When an O atom (bonded to 3 In and 1 Ga; 2.94 Å from the defect) at an O vacancy holding one H (charge -1; as H on metal; the missing O was bonded to 1 In and 2 Ga; nearest metals Ga at 1.9 Å, Ga at 2.0 Å, In at 2.2 Å, In at 3.1 Å and Ga at 3.2 Å) in non-crystalline In-Ga oxide of metal composition In:Ga = 1:1 is calculated with LAK on r2SCAN geometries (remark: such values missed their lab check; a learned potential made the glass; it may ionize in a larger cell; metals trap two of the electrons, and in HSE06 such forms are almost never as stable as charge +1), the quadrupole coupling C_Q of ¹⁷O is 1.96 MHz.
We ran r2SCAN+rVV10 on the etch step (*O)Si(OH)3 + H2O(g) → *OH + Si(OH)4(g) (H2O breaking the last Si-O back bond, with a neighbouring group of the surface as the proton's relay; once the site has reacted with 1 H2O) on amorphous SiO$_2$ slab with an areal density of 4.1 OH per nm² (at a site where one Si atom starts bonded to O at 1.61, O at 1.62, O at 1.63, O at 1.64 Å, 1.45 nm² cell) (remark: not checked against measurements; one patch of a glass that a learned potential made; one site of one small amorphous model; the surface is metastable, as it has a lower form) and found that its adsorption energy before reaction (negative if bound) is -0.65 eV, its reaction energy (from the separated reactants to the separated products) is 0.84 eV, its reaction energy (from the separated reactants to the separated products, at the best site found) is 0.75 eV, its reaction energy (from the separated reactants to the adsorbed products, before desorption) is -0.48 eV and its desorption energy of the gaseous product is 1.32 eV.
When the first transition state in the aqueous cleavage of the Ga-As bond of Ga(OH)2(H2O)-AsH2 (a cluster model of GaAs) by acid hydrolysis with H3O⁺ (3 further explicit waters, etchant at 1 mol/L, hydrolysis; at this point: H transfer) is calculated with B3LYP-D4/C-PCM, the Ga-As distance (bond to the leaving group) is 2.425 Å and the magnitude of the imaginary frequency is 980 cm-1.
We ran r2SCAN+rVV10 on the reaction [C2H5O]* + MoF6 → F* + [C2H5O]MoF5 at a full inhibitor layer of ethanol (bound by EtOH → C2H5O* + ½ H2; 6.7 per nm²) on bare TiN(100) slab (1.78 nm² cell) (remark: not checked against measurements; from a constrained structure, not a true saddle) and found that its transition-state energy (relative to the separated reactants) is -0.65 eV.
When hydrolytic cleavage of the silicon–oxygen bond of the SiO$_2$ model compound Si(OSiH$_3$)$_3$-OSiH$_3$ by H$_3$O⁺ in aqueous acid (3 further explicit waters, etchant at 1 mol/L, associative path) is calculated with LC-ωPBE-D3(BJ)/SMD//B3LYP-D4 (remark: this method missed its lab check; the vibrations don't confirm a saddle; probably too high, as the hydronium must stay beside the bond), the Gibbs energy of the first transition state relative to the separated reactants (Si-O forms, 25 °C) is 97.9 kJ/mol.
We ran ωB97M-V//ωB97X-D3(BJ) on the gas-phase dissociation SiCl3(NH2)⁺ → SiCl2(NH2)⁺ + Cl (remark: not checked against measurements) and found that its dissociation energy at 0 K is 1.68 eV.
When Al-doped m-HfO$_2$ (P21/c, 12.5% cation substitution, 3.12% of O sites vacant for charge compensation, dopants filling successive cation planes normal to the polar-phase c axis) (stress-free, Hf28Al4O62 cell) is calculated with GGA-PBEsol (remark: not checked against measurements), the calculated band gap (counting any defect levels) is 4.17 eV.
When Al(CH$_3$CH(CH$_2$)CH$_3$)2F on Al-terminated Al$_3$Ta(110) is calculated with optB88-vdW//rev-vdW-DF2 (remark: the same calculation in rev-vdW-DF2 missed its lab check on binding energies), the harmonic free energy of adsorption at 10 Pa (200 °C) is -0.47 eV, the harmonic free energy of adsorption at 10 Pa (300 °C) is -0.16 eV and the harmonic free energy of adsorption at 10 Pa (400 °C) is 0.15 eV.
When an O atom (neighbours Zn at 1.97 Å (which has 4 O), Zn at 1.98 Å (4 O), In at 2.09 Å (5 O), Zn at 2.27 Å (4 O); 2.37 Å from the defect) at an O vacancy (charge 0; the missing O was bonded to 1 In and 3 Zn; nearest metals Zn at 1.7 Å, Zn at 1.9 Å, In at 2.0 Å, Zn at 2.5 Å and Ga at 3.5 Å) in glassy InGaZnO$_4$ (1 eV broadening, energy scale calibrated to ZnO's measured peak) is calculated with r2SCAN with a full core hole (remark: not checked against measurements; a learned potential made the glass; it may ionize in a larger cell), the peak cross-section of the O K-edge absorption (1st of 3 peaks) is 0.92 Mb, the peak cross-section of the O K-edge absorption (2nd of 3 peaks) is 0.92 Mb and the peak cross-section of the O K-edge absorption (3rd of 3 peaks) is 0.37 Mb.
We ran r2SCAN+rVV10//rev-vdW-DF2 on the CCHCHCHCCH$_2$CH$_2$CO + O → CCHCHCHCCHCH$_2$CO + OH reaction with all species adsorbed on Rh(211) (remark: the same calculation in rev-vdW-DF2 missed its lab check; the slab's lower magnetic state isn't used) and found that its activation barrier from the separately adsorbed reactants is 1.22 eV.
We ran optB88-vdW//r2SCAN+rVV10 on the reaction N-H* + HfCp(NMe2)3 → N-Hf(C5H5)(NMe2)2* + HNMe2 (HfCp(NMe2)3 = (cyclopentadienyl)tris(dimethylamido)hafnium) on amorphous Si$_2$N$_2$O with surface coverages of 1.7 nm⁻² for NH$_2$, 3.4 nm⁻² for OH and 3.4 nm⁻² for NH (1.18 nm² cell) (remark: not checked against measurements; its edge-sharing tetrahedra may be unusually reactive; one patch of a glass that a learned potential made; the slab has a lower form) and found that its reaction energy (from the separated reactants to the adsorbed products) is -1.21 eV, its reaction energy (from the separated reactants to the separated products) is -0.96 eV and its desorption energy of the gaseous product is 0.25 eV.
When the gas-phase reaction P(NEtMe)3 + H2O → P(NEtMe)2(OH) + HNEtMe is calculated with CCSD(T)//PBE0-D3(BJ) (remark: not checked against measurements), the reaction enthalpy at 298 K is -14.2 kJ/mol.
When Mg replacing Al in Ru$_2$Al$_3$ in I4/mmm, #139 (the 4e Al site) is calculated with RPBE (remark: not checked against measurements), the formation energy relative to that of Mg's most stable site (extreme Ru-rich limit, where a native defect costs no energy) is 0.00 eV, the formation energy relative to that of Mg's most stable site (extreme Al-rich limit, where a native defect costs no energy) is 0.86 eV and the formation energy relative to that of Mg's most stable site (chemical potentials midway between their two extremes) is 0.00 eV.
We ran r2SCAN+rVV10 on Hf$_{0.5}$Zr$_{0.5}$O$_2$ (polar orthorhombic Pca2₁) doped with Ga on 18.8% of the cation sublattice and charge-balanced by vacancies on 4.69% of O sites (stress-free, one quasi-random Hf13Zr13Ga6O61 cell) and found that its volume per cation site is 33.02 Å³ and its mean polar displacement of the anions from their fluorite sites is 0.200 Å.
When the gas-phase reaction Ge(OEt)4 → Ge(OEt)3 + OEt is calculated with r2SCAN-D4//PBE0-D3(BJ) (remark: not checked against measurements), the bond dissociation enthalpy at 298 K is 349.9 kJ/mol.
We ran r²SCAN on polar orthorhombic (Pca21) ZrO2 with Ti on 6.25% of the cation sites (stress-free, one quasi-random Zr30Ti2O64 cell) (remark: not checked against measurements) and found that its Hill bulk modulus is 170 GPa and its Hill shear modulus is 98 GPa.
We ran HSE06 on r2SCAN geometries on an O atom (bonded to 2 In and 2 Zn; 2.82 Å from the defect) at interstitial H (charge -1; as H on metal; nearest metals Zn at 1.7 Å, Zn at 1.7 Å, Zn at 1.8 Å, In at 2.9 Å and Zn at 3.3 Å) in amorphous In-Ga-Zn oxide (In:Ga:Zn = 5:1:6) (remark: such values missed their lab check; a learned potential made the glass; usually not the lowest form at this charge; includes a lasting rearrangement of the glass) and found that its quadrupole coupling C_Q of ¹⁷O is -0.87 MHz.
We ran LDA on SrHfO$_3$ (perovskite, 8 f.u.) with La-for-Sr substitution (×2) and Sr vacancy (×1) (lowest arrangement found, stress-free, space group Pm, pseudocubic axes a ≤ b ≤ c, single domain at 0 K and fixed strain) (remark: the same calculation in r2SCAN+rVV10 missed its lab check) and found that its mean static permittivity is 27.4, its static permittivity along a is 30.3, its static permittivity along b is 28.1 and its static permittivity along c is 23.8.
We ran HSE06-D3(BJ)//r2SCAN+rVV10 on the reaction C (adatom) + Si (top layer) → C (top layer) + Si (adatom) (an adatom's exchange into the top layer) on clean Si(001)-2×1 at an in-plane strain of −1.5% (2.29 nm² cell) (remark: not checked against measurements) and found that its reaction energy is -0.59 eV.
When wurtzite AlN with Mg on 16.7% of the cation sites and Ti on 16.7% of the cation sites (stress-free, one quasi-random Al32Mg8Ti8N48 cell, uniform polarization reversal through the layered hexagonal structure) is calculated with HSE06 on r2SCAN+rVV10 geometries, the calculated band gap (at the transition state) is 1.91 eV.
When a wurtzite Al$_{0.67}$Sc$_{0.33}$N(0001) capacitor with short-circuited Nb(110) electrodes (8 cation planes thick, ordered alloy with zigzag chains of the rarer cation, bcc Nb strained to fit the film, abrupt single-domain model, at the interface that the polarization points toward) is calculated with r2SCAN+rVV10 (remark: not checked against measurements; the electrode is strained by up to 5.1%), the areal density of contacts from the film's N to the electrode's Nb is 3.6 per nm², the shortest length of contacts from the film's N to the electrode's Nb is 2.71 Å, the mean length of contacts from the film's N to the electrode's Nb is 2.75 Å, the areal density of contacts from the film's Al to the electrode's Nb is 20.5 per nm², the shortest length of contacts from the film's Al to the electrode's Nb is 2.76 Å and the mean length of contacts from the film's Al to the electrode's Nb is 2.93 Å.
When the reaction CH3* + H* → CH4(g) (recombinative desorption) at two neighbouring rebonded atoms at a step's foot (Si-CH3 and Si-H) on otherwise adsorbate-free Si(001)-(2×1) slab containing rebonded SB steps (4.73 nm² cell) is calculated with rev-vdW-DF2//r2SCAN+rVV10 (remark: not checked against measurements; other bonds change too; the steps were kept buckled, though a level form with spins is lower in some methods), the desorption energy of the gaseous product is 0.17 eV.
When NbAu$_2$ in P6/mmm, #191 (averaged over orientations, single crystal with fully diffuse surfaces) is calculated with PBEsol + a Boltzmann size-effect model (remark: not checked against measurements; its bulk resistivity comes from a calculation that missed its lab check; the phonons aren't converged; the lattice has imaginary phonons at 295 K in one or more functionals), the square-wire resistivity at 295 K (5 nm wide) is 64.7 μΩ cm, the square-wire resistivity at 295 K (10 nm wide) is 41.7 μΩ cm, the square-wire resistivity at 295 K (20 nm wide) is 30.1 μΩ cm and the square-wire resistivity at 295 K (50 nm wide) is 23.3 μΩ cm.
When the reaction Ru(acac)2(CO)2* + O* → Ru(acac)2(CO)* + CO2* on Ru(10-15) (acac: acetylacetonate) is calculated with RPBE//rev-vdW-DF2 (remark: only an estimate, as no saddle converged), the activation barrier from the separately adsorbed reactants is 1.65 eV.
We ran GGA-PBEsol on Hf$_{0.5}$Zr$_{0.5}$O$_2$ (polar orthorhombic Pca2₁) doped with Al on 6.25% of the cation sublattice and charge-balanced by vacancies on 1.56% of O sites ((001) film at +1% biaxial strain, one quasi-random Hf15Zr15Al2O63 cell, single domain, axis 1 the long one and 3 along the polarization as counted from fluorite) (remark: not checked against measurements) and found that its piezoelectric constant e33 is -1.48 C/m², its piezoelectric constant e31 is -1.95 C/m², its piezoelectric constant e32 is -1.59 C/m², its piezoelectric constant e15 is -0.37 C/m² and its piezoelectric constant e24 is 0.94 C/m².
We ran LAK on r2SCAN geometries on an In atom (neighbours O at 2.06, 2.09, 2.10, 2.14 and 2.22 Å; nearest metal Ga at 3.13 Å; 2.52 Å from the defect) at interstitial H (charge 0; as H on metal; nearest metals Ga at 2.1 Å, Ga at 2.5 Å, In at 2.5 Å, Ga at 2.6 Å and Ga at 3.1 Å) in non-crystalline In-Ga oxide of metal composition In:Ga = 1:2 (remark: a learned potential made the glass; the isotropic part lacks core polarization; this form is never the stable one in HSE06) and found that its isotropic ¹¹⁵In hyperfine coupling is -93.0 MHz, its principal ¹¹⁵In hyperfine value (smallest in size) is -92.0 MHz, its principal ¹¹⁵In hyperfine value (middle in size) is -94.0 MHz and its principal ¹¹⁵In hyperfine value (largest in size) is -95.0 MHz.
When a C atom (bonded to H, N and 2 C; one of 2 alike) of intact adsorbed SiH3(NiPr2) on clean (110) surface of RuAl (coverage 1.00 per nm²) is calculated with RPBE ΔSCF on r2SCAN+rVV10 geometries (remark: not checked against measurements; at best metastable, as a reacted form is lower), the core-level C 1s binding-energy shift (relative to C bonded to H, N and 2 C in gaseous SiH3(NiPr2), after adding the adsorbate-free surface's work function) is -0.87 eV.
When one Cu atom on free-standing pristine monolayer WSe$_2$ in the 1H phase, under 4% biaxial tension (where it lands) is calculated with r2SCAN+rVV10, the Bader charge of Cu is 0.44 e, the shortest Cu-Se distance is 2.33 Å and the shortest Cu-W distance is 2.65 Å.
When the reaction Hf* + 4 F* + 3 HI(g) → Hf vacancy + HfFI3(g) + 3 HF(g) at a top Hf atom (originally bonded to 6 F) on amorphous-state HfF$_4$ (1.39 nm² cell) is calculated with HSE06-D3(BJ)//r2SCAN+rVV10 (remark: r2SCAN+rVV10 missed its lab check on which materials etch; one site of one small amorphous model), the overall reaction energy per atom removed is 3.37 eV.
When the reaction HCl(g) → HCl(surface, split or whole) on AlN(10-10), with one OH on each top Al and one H on each top N, after adsorbing 1.1 HCl per nm² (0.93 nm² cell) is calculated with r2SCAN+rVV10 (remark: not checked against measurements; the starting surface has a lower form), the mean reaction energy (from zero up to this coverage) is -0.82 eV.
When lone molybdenum adatom on suspended monolayer 1H-WSe$_2$ with one oxygen dopant replacing an Se atom of the upper face is calculated with HSE06+rVV10 on r2SCAN+rVV10 geometries (remark: not checked against measurements; assumes that the spin changes freely), the barrier to pass through the sheet from where it lands (from above) is 1.05 eV and the barrier to pass through the sheet from where it lands (from below) is 0.91 eV.
We ran rev-vdW-DF2 on solid Zn(C9H7N2)2 (C9H7N2 has SMILES c1ccc(-c2ccc[n-]2)nc1) (molecular crystal, space group P41212, 4 formula units per primitive cell) and found that its mean Zn-N bond length is 1.997 Å, its shortest intermolecular C-H contact is 2.44 Å, its shortest intermolecular N-H contact is 2.40 Å, its shortest intermolecular C-C contact is 3.43 Å and its shortest intermolecular Zn-C contact is 3.93 Å.